Simulation summary

gaseous NiCl(OH), name: chloro(hydroxo)nickel by binary-encounter-Bethe (BEB) theory on G0W0 levels//ωB97X-D3(BJ) (remark: not checked against measurements) → peak value of the total electron ionisation cross-section Q_ion 8.37 Å², peak position of the electron-impact ionization cross section 96 eV
a free-standing (011) film of 8 cation layers cut from polar orthorhombic (Pca21) ZrO2, polar axis c, bare by r2SCAN+rVV10 (remark: not checked against measurements; it may have no barrier to the lower form; only metastable) → cation layer 7–8 spacing (numbering from the +P face) 1.467 Å
a-InGaZnO (In:Ga:Zn = 2:3:1), O atom (bonded to 2 In, 1 Ga and 1 Zn; 3.32 Å from the defect) at interstitial H (charge -1; as a hydroxyl; nearest metals In at 2.3 Å, Ga at 2.5 Å, Ga at 2.6 Å, Ga at 2.7 Å and Zn at 3.0 Å) by r²SCAN (remark: such values missed their lab check; a learned potential made the glass; metals trap two of the electrons, and in HSE06 such forms are almost never as stable as charge +1; includes a lasting rearrangement of the glass) → ¹⁷O quadrupolar coupling constant C_Q 3.65 MHz, asymmetry parameter of the nuclear quadrupole interaction 0.44
amorphous Ga-Zn oxide (Ga:Zn = 1:1), O atom (bonded to 2 Ga and 1 Zn; 2.89 Å from the defect) at interstitial H (charge -1; as a hydroxyl; nearest metals Zn at 2.5 Å, Zn at 2.6 Å, Zn at 3.0 Å, Ga at 3.0 Å and Zn at 3.2 Å) by LAK on r2SCAN geometries (remark: such values missed their lab check; a learned potential made the glass; metals trap two of the electrons) → ¹⁷O quadrupolar coupling constant C_Q 4.20 MHz
a-InGaZnO (In:Ga:Zn = 1:4:1), Zn atom (bonded to 4 O; to 5 O without the defect; 1.99 Å from the defect) at an O vacancy (charge +2; the missing O was bonded to 2 Ga and 1 Zn; nearest metals Zn at 2.0 Å, Ga at 2.3 Å, Ga at 2.6 Å, In at 3.0 Å and Ga at 3.7 Å) by HSE06 on r2SCAN geometries (remark: such values missed their lab check; a learned potential made the glass; includes a lasting rearrangement of the glass) → C_Q(⁶⁷Zn) -16.1 MHz
Re_5 on clean GaN(101̄0), lowest-lying isomer found, unreacted with the support by GGA-PBEsol (remark: the same calculation in r2SCAN+rVV10 missed its lab check; a larger cell may hold a lower, longer shape; rests on an intact structure that is metastable against reacting with the surface; the program warned about an electronic state) → cluster binding energy per atom vs. separated adatoms on the surface (positive = bound) 1.93 eV, ΔE for detaching one adatom to infinite separation on the surface 2.58 eV, fragmentation energy, N → 3 + 2 atoms, both fragments adsorbed 3.17 eV
α-cristobalite SiO₂(101) slab bearing 4.9 single silanols (≡Si-OH) per square nanometer of surface, band of the skeletal bend at C bonded to O and Ru (mixed with the skeletal bend at Ru bonded to six C and O; the highest in wavenumber of 3 such; 2 modes per cell) at the reacting site after the step Ru(chd)(CO)3 → Ru(chd)(CO)2* + CO (chd = 1,3-cyclohexadiene), 1.6 nm² surface cell by GGA-PBEsol (remark: such values missed their lab check in r2SCAN+rVV10; the product may have lower forms) → intensity-weighted band centre (harmonic) 572 cm⁻¹
first intermediate in the aqueous cleavage of the Si-O bond of SiF-O at a corner of the prism Si6O9, on the edge between its two triangles, whose other corners bear H (a cluster model of SiO2) by HF2⁻, 3 further explicit waters, etchant at 1 mol/L, associative path; at this point: adduct by B3LYP-D4/C-PCM → Si–O distance to the leaving group 1.672 Å
cubic InP (#216), Li_i at the 90° In-core Shockley partial, Burgers vector 1/6⟨112⟩, line along ⟨110⟩, glide plane (111), core structure: glide set, with the double-period reconstruction, one defect per 16.7 Å of line by HSE06 on r2SCAN geometries (remark: not checked against measurements) → equilibrium charge state q at the dislocation core for E_F = E_VBM + 64% of E_g 1 e, most stable charge state in the bulk with the Fermi level 64% of the way up the gap 1 e
interstitial H near the amorphous SiO₂/β-Ga₂O₃(2̄01) interface, 5.2 Å into the β-Ga2O3 from interface 2, bonded to 1 O at charge +1, bonded to 2 Ga at charge -1, Fermi level at the VBM of β-Ga2O3, against H2 molecules by r²SCAN (remark: one site in one model; not checked against measurements) → formation energy of the defect with charge q = -1 4.14 eV
Ga vacancy near the interface of Si₃N₄ on the polar faces of Al₀.₂₅Ga₀.₇₅N, 3.9 Å into the Al0.25Ga0.75N from interface 2, the N face, (000-1), of Al0.25Ga0.75N against Si3N4, at a site bonded to 4 N, Fermi level at the VBM of Al0.25Ga0.75N, against α-Ga by r²SCAN (remark: one site in one model; not checked against measurements) → formation energy of the defect with charge q = +1 6.57 eV, formation energy of the defect with charge q = 0 7.18 eV
cubic NiAl (#221), Re randomly substituted for Ni, defect-to-lattice-site ratio 2.8:100, corresponding to 6% of the nickel positions by GGA-PBEsol → atomic RMSD from ideal lattice sites 0.04 Å, maximum principal strain across cells, referenced to the volume-matched perfect crystal, with an uncertainty of up to 2 percentage points 0.3 %
gaseous MoI4, name: molybdenum tetraiodide by G0W0@ωB97X-D3(BJ)//ωB97X-D3(BJ) (remark: not checked against measurements) → E_B of occupied level 7 (numbered from the HOMO, degenerate levels grouped) 11.7 eV, E_B of occupied level 8 (numbered from the HOMO, degenerate levels grouped) 11.8 eV, E_B of occupied level 9 (numbered from the HOMO, degenerate levels grouped) 12.0 eV, E_B of occupied level 10 (numbered from the HOMO, degenerate levels grouped) 21.1 eV, E_B of occupied level 11 (numbered from the HOMO, degenerate levels grouped) 21.4 eV
anatase TiO₂ (I41/amd) doped with W on 3.12% of the Ti sites (9.1×10²⁰ cm⁻³), regularly spaced neutral dopants, constrained to the pristine r2SCAN cell, no SO coupling by r²SCAN (remark: not checked against measurements; the Fermi level is uncertain) → Fermi energy measured from the bottom of the conduction band 0.454 eV
a 5-atom Sn cluster on monolayer h-BN, lowest form found, unreacted with the surface by GGA-PBEsol (remark: the same calculation in r2SCAN+rVV10 missed its lab check) → cluster binding energy per atom vs. separated adatoms on the surface (positive = bound) 2.25 eV, ΔE for detaching one adatom to infinite separation on the surface 2.93 eV, fragmentation energy, N → 3 + 2 atoms, both fragments adsorbed 4.41 eV
the aqueous cleavage of the Si-Si bond of SiH(SiH3)2-SiH3 (a cluster model of silicon) by OH⁻, no further explicit waters, etchant at 1 mol/L, associative path by r2SCAN-D4/SMD//B3LYP-D4 (remark: this method missed its lab check; the change with temperature is unreliable; with so few waters the barrier may be far off) → log10 of the Eyring rate constant per bond (s⁻¹) at 80 °C and 1 M etchant 7.9
amorphous In-Ga-Zn oxide (In:Ga:Zn = 2:1:2), O atom (bonded to 1 In and 2 Zn; 3.09 Å from the defect) at interstitial H (charge -1; as a hydroxyl; nearest metals Zn at 2.5 Å, In at 2.7 Å, In at 2.8 Å, In at 3.0 Å and Zn at 3.1 Å) by LAK on r2SCAN geometries (remark: such values missed their lab check; a learned potential made the glass; metals trap two of the electrons, and in HSE06 such forms are almost never as stable as charge +1; includes a lasting rearrangement of the glass) → ¹⁷O quadrupolar coupling constant C_Q 5.02 MHz
As dangling bond (back-bonded to two Ga) near the Al₂O₃/As-terminated GaAs(001) interface, 0.7 Å into the GaAs from interface 1, the upper As-terminated (001) face of GaAs against Al2O3, total charge 0, reaction: As-H → bare As + H on a nearby anion by HSE06 + transition-state theory with a kT/h prefactor (remark: one path at one site in one model; not checked against measurements) → log10 of the zero-point-energy-corrected forward reaction frequency in Hz (s⁻¹) at 125 °C -4.8, log10 of the zero-point-energy-corrected forward reaction frequency in Hz (s⁻¹) at 400 °C 2.7
rutile GeO₂, substitutional Cd on the Ge site (Cd_Ge), charge 0, spin 1, about D2h symmetry, nucleus: Ge with 6 O at 1.84 to 1.91 Å, 3.48 Å from the atom with the most spin, mean of 4 alike by r2SCAN on HSE06 geometries (remark: the isotropic part lacks core polarization) → ⁷³Ge Fermi contact hyperfine interaction 2.41 MHz, anisotropic ⁷³Ge hyperfine coupling constant b (A∥ = a + 2b) -0.14 MHz
α-MoO₃ (#62), interstitial Ar atom (Arᵢ) by r2SCAN+rVV10 with HSE06 band edges (remark: a lower state may be missing; the carriers may be the host's own; the host's gap is unsure; the carriers probably lie mostly on the host's atoms) → (0/2+) CTL above the VBM 1.49 eV, (0/2+) CTL below the CBM 1.76 eV
aqueous VO(OH)₂-OVO(OH)₂ + HF₂⁻ reaction (V–O cleavage, V₂O₅ cluster model), microsolvated by 3 extra waters, 1 mol/L etchant, metal binds the entering ligand first by ωB97M-V/SMD//B3LYP-D4 (remark: this method missed its lab check; the metal has fewer neighbors than in many solids, so may react far more easily than its film; the metal may hold too few waters; ωB97M-V's barriers on metals are below measured ones; forms with a further bridge, which can be much lower, were left out) → ΔZPE‡ at 25 °C 17.8 kJ mol⁻¹, thermal contribution to the activation enthalpy (excluding zero-point energy) at 25 °C -4.3 kJ mol⁻¹
gas-phase ligand exchange Ti(N(CH3)2)2Cl2 + Si2H6 → TiH(N(CH3)2)2Cl + SiH3SiH2Cl by transition-state theory with Eckart tunneling on ωB97M-V//ωB97X-D3(BJ) (remark: not checked against measurements) → base-10 logarithm of the high-pressure-limit probability of reaction per collision at 100 °C -22.6, base-10 logarithm of the high-pressure-limit probability of reaction per collision at 200 °C -19.1, base-10 logarithm of the high-pressure-limit probability of reaction per collision at 300 °C -16.8, base-10 logarithm of the high-pressure-limit probability of reaction per collision at 400 °C -15.2
an N dangling bond (backed by three Ga) with added F near the interface of SiO2 on the polar faces of GaN, 1.1 Å into the GaN from interface 2, the N face, (000-1), of GaN against SiO2 by TASK (remark: one site in one model; a lower structure may be missing; the passivant doesn't stay bonded at the defect; the defect moves or rebonds away from this site; the same calculation in HSE06 missed its lab check) → (0/-2) charge transition level above the VBM of GaN 1.77 eV
the gas-phase silylation Ni(CH2CHCH2)Cp + Si2Cl6 → Ni(SiCl3)Cp + SiCl3CH2CHCH2 by ωB97X-D3(BJ) → Ni–C interatomic distance for the bond that reacts in the first reactant 1.94 Å, MBO of the reacting Ni–C bond in reactant 1 1.96, atomic charge of Ni in the first reactant from Hirshfeld population analysis 0.10 e, length of the reacting Si–Si bond in the second reactant 2.31 Å, second-reactant Si–Si Mayer bond order for the bond that reacts 0.90, Hirshfeld partial charge on Si at the reaction site of the second reactant 0.24 e